{"compound": "amorphous HfO2 with 6.7 OH/nm²", "system": "reaction O-[C3H9Si]* + HfI4 → O-HfI3* + [C3H9Si]I at a full inhibitor layer of (dimethylamino)trimethylsilane (bound by SiMe3(NMe2) + H* → SiC3H9* + C2H7N; 2.5 per nm²), 1.19 nm² cell", "method": "optB88-vdW//r²SCAN+rVV10", "remark": "not checked against measurements; from a constrained structure, not a true saddle; one patch of a glass that a learned potential made", "transition-state energy (relative to the separated reactants) [eV]": -0.08, "activation barrier (from the adsorbed state) [eV]": 0.84}
{"compound": "amorphous SiO2 with 4.1 OH per nm²", "system": "reaction O-[C8H11O2Si]* + Ru(EtCp)2 → O-Ru(EtCp)* + [C8H11O2Si]EtCp (Ru(EtCp)2 = bis(ethylcyclopentadienyl)ruthenium) at a full inhibitor layer of trimethoxy(phenyl)silane (bound by SiPh(OMe)3 + H* → SiC8H11O2* + CH4O; 2.1 per nm²), less one molecule per cell,, 1.45 nm² cell", "method": "ωB97M-V//r²SCAN+rVV10", "remark": "not checked against measurements; a higher saddle may lie on the way; from a constrained structure, not a true saddle; one patch of a glass that a learned potential made; the reference layer relaxed to a lower form; the slab has a lower form", "transition-state energy (relative to the separated reactants) [eV]": 3.91, "activation barrier (from the adsorbed state) [eV]": 5.00}
{"compound": "amorphous Si3N4 with 4.3 NH2 and 4.3 NH per nm²", "system": "reaction N-H* + Hf(NO3)4 → N-Hf(NO3)3* + HNO3 at a full inhibitor layer of acetylacetone (enol) (bound by Hacac + NH2* → C5H7O2* + NH3; 3.4 per nm²), less one molecule per cell,, 1.16 nm² cell", "method": "ωB97M-V//r²SCAN+rVV10", "remark": "not checked against measurements; from a constrained structure, not a true saddle; its edge-sharing tetrahedra may be unusually reactive; one patch of a glass that a learned potential made; the slab has a lower form; the true top may be higher", "transition-state energy (relative to the separated reactants) [eV]": 1.01, "activation barrier (from the adsorbed state) [eV]": 2.68, "shift of the transition-state energy by the inhibitor (inhibited less uninhibited surface, each at its best site) [eV]": 1.80}
{"compound": "Ru(0001) at full monolayer H* coverage on fcc sites", "system": "reaction MoCl5 → MoCl4* + Cl*, 1.01 nm² cell", "method": "r²SCAN+rVV10", "remark": "this method missed its lab check on barriers", "transition-state energy (relative to the separated reactants) [eV]": -0.43}